Relaxed structures from a DFT study of the aqueous oxidation of the Si-Si bond of SiH(SiH3)2-SiH3 (a cluster model of silicon) by H2O2; 4 further explicit waters

They can include metastable forms and fragments. Learned potentials proposed many of the starting structures.

The reactants' complex (20 H, 6 O and 4 Si atoms, singlet), relaxed in B3LYP-D4 in a continuum of water:
30
pbc="F F F"
Si 3.213 -1.103 0.255
Si 0.878 -1.216 0.053
Si 0.026 -2.745 1.614
Si 0.324 -1.875 -2.128
O -1.167 1.351 -2.328
O -2.056 1.884 -1.324
O -2.673 -0.164 0.263
O -0.491 2.928 0.731
O 1.182 2.447 -1.471
O -1.526 1.012 2.467
H 3.617 -0.777 1.648
H 3.827 -2.406 -0.117
H 3.761 -0.053 -0.647
H 0.322 0.13 0.334
H 0.187 -2.22 2.996
H -1.417 -3.016 1.382
H 0.763 -4.033 1.515
H -1.147 -1.973 -2.312
H 0.913 -3.217 -2.387
H 0.875 -0.929 -3.133
H -0.278 1.689 -2.035
H -2.308 1.074 -0.788
H -3.626 -0.248 0.417
H -2.298 0.169 1.117
H -0.676 3.852 0.956
H -1.122 2.698 0.008
H 0.852 2.666 -0.573
H 1.934 1.851 -1.334
H -0.807 0.501 2.868
H -1.079 1.724 1.952

The products' complex (20 H, 6 O and 4 Si atoms, singlet), relaxed in B3LYP-D4 in a continuum of water:
30
pbc="F F F"
Si -1.388 -2.924 1.423
Si -1.822 -1.537 -0.425
Si -3.243 0.244 0.159
Si 0.151 -0.158 -2.397
O 0.072 2.708 0.417
O -0.38 -0.952 -1.04
O 1.672 -1.074 0.967
O 0.267 0.809 2.372
O 3.75 0.411 0.021
O 2.482 2.657 -0.865
H -2.649 -3.645 1.746
H -0.329 -3.92 1.116
H -0.982 -2.129 2.609
H -2.479 -2.345 -1.491
H -2.705 0.977 1.335
H -4.585 -0.295 0.506
H -3.386 1.201 -0.971
H 1.628 -0.188 -2.376
H -0.364 -0.85 -3.604
H -0.338 1.24 -2.382
H -0.615 2.557 -0.249
H 1.193 -0.422 1.539
H 1.08 -1.161 0.197
H 4.173 -0.097 -0.687
H -0.62 0.469 2.563
H 0.134 1.495 1.669
H 0.926 2.685 -0.086
H 3.019 -0.172 0.357
H 2.378 2.585 -1.826
H 2.961 1.831 -0.596

An intermediate (20 H, 6 O and 4 Si atoms, singlet), relaxed in B3LYP-D4 in a continuum of water:
30
pbc="F F F"
Si -0.165 -1.53 3.3
Si 1.212 0.116 2.346
Si -0.086 2.05 2.073
Si 2.25 -0.849 0.468
O 0.733 1.296 -0.86
O 0.713 -0.146 -0.711
O 0.385 -1.022 -3.191
O -1.852 -0.785 -0.343
O -2.04 -0.308 -2.838
O -1.326 2.129 -2.476
H -0.833 -1.062 4.546
H -1.231 -1.947 2.349
H 0.623 -2.746 3.647
H 2.226 0.436 3.398
H -0.608 2.473 3.407
H -1.267 1.83 1.201
H 0.698 3.196 1.541
H 3.112 0.015 -0.398
H 3.393 -1.5 1.27
H 1.676 -2.12 -0.074
H 1.612 1.468 -1.246
H 0.553 -1.976 -3.234
H 0.618 -0.746 -2.252
H -1.115 -0.679 -3.109
H -0.875 -0.561 -0.358
H -1.907 -1.7 -0.028
H -1.872 0.703 -2.77
H -2.109 -0.59 -1.846
H -1.943 2.652 -1.942
H -0.576 1.902 -1.87
